{"formula": "Al(C2H5)F2(a) → Al(C2H5)F(a) + F(a) on RhAl(110)-Al/Rh", "xc": "rev-vdW-DF2", "Al–F distance in the transition state, breaking bond [Å]": 3.19, "magnitude of the TS imaginary frequency with the slab atoms held fixed [1/cm]": 55, "net atomic Bader charges summed over the adsorbate in the transition state [e]": -0.49, "zero-point vibrational energy correction to the forward reaction barrier [eV]": -0.02}
{"formula": "formation of Al(N(CH3)2)F* and F* from Al(N(CH3)2)F2* on the Al-terminated (110) facet of γ-phase TiAl", "xc": "rev-vdW-DF2", "Al–F distance in the transition state, breaking bond [Å]": 3.23, "magnitude of the TS imaginary frequency with the slab atoms held fixed [1/cm]": 113, "net atomic Bader charges summed over the adsorbate in the transition state [e]": -1.51, "zero-point vibrational energy correction to the forward reaction barrier [eV]": -0.03}
{"formula": "Al(C2H5)F_ads → Al(C2H5)_ads + F_ads on aluminum-terminated Al3Ta(110)", "xc": "rev-vdW-DF2", "Al–F distance in the transition state, breaking bond [Å]": 2.59, "magnitude of the TS imaginary frequency with the slab atoms held fixed [1/cm]": 98, "net atomic Bader charges summed over the adsorbate in the transition state [e]": -0.58, "zero-point vibrational energy correction to the forward reaction barrier [eV]": -0.02}